A-type lutetia (space group P3̄m1, no. 164) by DFT-PBEsol => cell length a 3.563 Å, c-axis length 5.718 Å, crystallographic density Dx 10.51 g/cm³, mean nearest-neighbor separation 2.215 Å; vs observed: Lu2O3 (Ia-3): density = 9.4 g/cm³ (powder)
SnCdTeSe (space group P4/mmm), at 3 GPa by DFT (r2SCAN) => cell length a 4.240 Å, c-axis length 5.841 Å, crystallographic density Dx 6.920 g/cm³, mean nearest-neighbor separation 2.920 Å, minimum distance from Cd to its nearest neighbors 2.920 Å, longest Cd–neighbour distance in the first coordination sphere 2.998 Å
CuGeS3 (space group P21/m) by r2SCAN+rVV10 => cell length a 6.526 Å, lattice parameter b 3.422 Å, c-axis length 9.292 Å, crystallographic density Dx 3.772 g/cm³, mean nearest-neighbor separation 2.238 Å, conventional unit cell angle β 99.66 °
EuIr₂SiGe (space group P4/nmm, no. 129) by PBE+U => cell length a 4.234 Å, c-axis length 10.24 Å